Q: What does r2SCAN+U give for LiMoF₆ (lithium molybdenum fluoride) (space group C2/m)?
A: The electron effective mass along b is 7.6 m_0, the electron effective mass in a direction tilted 2 degrees from the perpendicular to the ab plane is 12 m_0 and the effective electron mass at 2° to the a direction is 29 m_0.

Task: estimate the r2SCAN+rVV10 result for Rb₂B₂P₂S₉ (space group Pmn2₁).
Answer: electron effective mass along [100] 0.41 m_0, m_e* along c 3.0 m_0 and electron effective mass along b 3.2 m_0

Q: What does r2SCAN+U give for huntite-type TbCr₃(BO₃)₄?
A: The effective mass of conduction electrons within the a–b plane is 3.8 m_0 and the m_e* along c is 5.1 m_0.

Task: estimate the r2SCAN+rVV10 result for Na₄ThS₄ (sodium thorium sulfide) (space group C2/m).
Answer: electron effective mass along b 0.69 m_0 and electron effective mass along [100] 1.5 m_0